Simulation summary

Compound; Method; Remark; Enthalpy of reaction at 298 K [kJ/mol]
gas-phase abstraction MoH2(EtCp)2 + H → MoH(EtCp)2 + H2; PBE0-D3(BJ)//ωB97X-D3(BJ); the same calculation in ωB97M-V missed its lab check on transition metals' reaction enthalpies; -144.5